Calculated properties

Formula	Symmetry	Theory	Result
Al4SnS7	Pc	DFT-r2SCAN	Al 3p electron count per atom (filled states) 1.6; Sn 5s electron count per atom (filled states) 1.9; occupied Sn 5s band centre relative to the VBM -4.59 eV; Sn 5p electron count per atom (filled states) 1.6; S 3p electron count per atom (filled states) 4.7; occupied S 3p band centre relative to the VBM -2.35 eV
RbFeH₄	C2/m, No. 12	DFT-r2SCAN	Rb 4p electron count per atom (filled states) 6.0; occupied Rb 4p band centre relative to the VBM -12.34 eV; Fe 3d electron count per atom (filled states) 7.0; occupied Fe 3d band centre relative to the VBM -2.25 eV; H 1s electron count per atom (filled states) 1.2; occupied H 1s band centre relative to the VBM -4.94 eV
Eu₂AlH₇	C2/c, No. 15	DFT-r2SCAN	H 1s electron count per atom (filled states) 1.1; occupied H 1s band centre relative to the VBM -4.95 eV
SrRh₂InSn	P4/nmm, No. 129	DFT-r2SCAN	Rh 4d electron count per atom (filled states) 8.6; centroid of the occupied Rh 4d PDOS (E_F = 0) -2.24 eV; In 5s electron count per atom (filled states) 1.2; centroid of the occupied In 5s PDOS (E_F = 0) -5.87 eV; In 5p electron count per atom (filled states) 2.1; centroid of the occupied In 5p PDOS (E_F = 0) -2.99 eV
ZrRhGa	P6₃/mmc, No. 194	DFT-r2SCAN	Zr 4d electron count per atom (filled states) 3.0; centroid of the occupied Zr 4d PDOS (E_F = 0) -2.37 eV; Rh 4d electron count per atom (filled states) 8.3; centroid of the occupied Rh 4d PDOS (E_F = 0) -2.68 eV; Ga 4s electron count per atom (filled states) 1.1; centroid of the occupied Ga 4s PDOS (E_F = 0) -7.17 eV
PdZr₂Te₄	C2/m, No. 12	r2SCAN+rVV10	Pd 4d electron count per atom (filled states) 9.4; centroid of the occupied Pd 4d PDOS (E_F = 0) -2.92 eV; Zr 4d electron count per atom (filled states) 3.0; centroid of the occupied Zr 4d PDOS (E_F = 0) -2.85 eV; Te 5s electron count per atom (filled states) 1.8; centroid of the occupied Te 5s PDOS (E_F = 0) -11.73 eV
AgPd₄O₈	R-3m, No. 166	DFT-r2SCAN	Ag 4d electron count per atom (filled states) 9.8; centroid of the occupied Ag 4d PDOS (E_F = 0) -2.78 eV; Pd 4d electron count per atom (filled states) 8.0; centroid of the occupied Pd 4d PDOS (E_F = 0) -4.78 eV; O 2p electron count per atom (filled states) 4.8; centroid of the occupied O 2p PDOS (E_F = 0) -4.82 eV
SrRhPd₂Ga₄	R-3m, No. 166	DFT-r2SCAN	Ga 4p electron count per atom (filled states) 2.2; centroid of the occupied Ga 4p PDOS (E_F = 0) -3.29 eV
InSnSe₃	P-1, No. 2	r2SCAN+rVV10	In 5s electron count per atom (filled states) 1.1; centroid of the occupied In 5s PDOS (E_F = 0) -6.12 eV; In 5p electron count per atom (filled states) 1.6; Sn 5s electron count per atom (filled states) 1.5; centroid of the occupied Sn 5s PDOS (E_F = 0) -6.90 eV; Sn 5p electron count per atom (filled states) 1.9
NaLi₃Mg₄F₁₂	Im-3, No. 204	DFT-r2SCAN	F 2p electron count per atom (filled states) 5.8; occupied F 2p band centre relative to the VBM -1.22 eV
LaPdCuGa₂	I-4m2, No. 119	DFT-r2SCAN	Cu 3d electron count per atom (filled states) 9.7; centroid of the occupied Cu 3d PDOS (E_F = 0) -3.07 eV; Ga 4s electron count per atom (filled states) 1.2; centroid of the occupied Ga 4s PDOS (E_F = 0) -6.67 eV; Ga 4p electron count per atom (filled states) 2.3; centroid of the occupied Ga 4p PDOS (E_F = 0) -2.48 eV
KMnTe₂	I-4m2, No. 119	r2SCAN+rVV10	Te 5p electron count per atom (filled states) 4.9; centroid of the occupied Te 5p PDOS (E_F = 0) -1.95 eV
manganese selenide	P6₃mc, No. 186	DFT-r2SCAN	Mn 3d electron count per atom (filled states) 5.3; occupied Mn 3d band centre relative to the VBM -2.49 eV; Se 4p electron count per atom (filled states) 5.1; occupied Se 4p band centre relative to the VBM -2.51 eV
AgGaGe₂Se₆	Cc, No. 9	r2SCAN+rVV10	Ag 4d electron count per atom (filled states) 9.9; occupied Ag 4d band centre relative to the VBM -2.90 eV; Ga 4s electron count per atom (filled states) 1.0; occupied Ga 4s band centre relative to the VBM -7.22 eV; Ga 4p electron count per atom (filled states) 1.7; Ge 4s electron count per atom (filled states) 1.3
V₆CrFe	C2/m, No. 12	DFT-r2SCAN	V 3d electron count per atom (filled states) 4.0; centroid of the occupied V 3d PDOS (E_F = 0) -1.51 eV; Cr 3d electron count per atom (filled states) 5.2; centroid of the occupied Cr 3d PDOS (E_F = 0) -1.94 eV; Fe 3d electron count per atom (filled states) 6.7; centroid of the occupied Fe 3d PDOS (E_F = 0) -2.58 eV
CaAg₂Sn	Fm-3m, No. 225	DFT-r2SCAN	Ag 4d electron count per atom (filled states) 9.9; centroid of the occupied Ag 4d PDOS (E_F = 0) -5.21 eV; Sn 5s electron count per atom (filled states) 1.6; centroid of the occupied Sn 5s PDOS (E_F = 0) -7.55 eV; Sn 5p electron count per atom (filled states) 3.8; centroid of the occupied Sn 5p PDOS (E_F = 0) -2.58 eV